formula  symmetry  functional  refractive index  Δn
trigonal TiBiSbO6  P-31c  HSE06, of the electrons alone, at long wavelengths  2.226  0.058